Simulation summary

3-atom Mn nanocluster on adsorbate-free beta-Si3N4(0001), lowest heaped or upright form / r²SCAN+rVV10 (remark: an atom lies within the surface; the surface is metastable, as it has a lower form) / min. d(Mn–Mn), intracluster 2.76 Å / nearest-neighbour distance to surface N 1.96 Å / total Bader charge of the cluster 2.65 e / sum of the Hirshfeld spin moments of the cluster atoms 4.3 Bohr magnetons / cluster adhesion energy referenced to the unrelaxed gas-phase cluster in its supported shape (positive means bound) 9.03 eV
a 2-atom Mn cluster on bare TiC(100), lowest flat-lying form / r²SCAN+rVV10 / min. d(Mn–Mn), intracluster 2.62 Å / nearest-neighbour distance to surface C 1.97 Å / total Bader charge of the cluster 0.74 e / sum of the Hirshfeld spin moments of the cluster atoms 9.0 Bohr magnetons / cluster adhesion energy referenced to the unrelaxed gas-phase cluster in its supported shape (positive means bound) 4.35 eV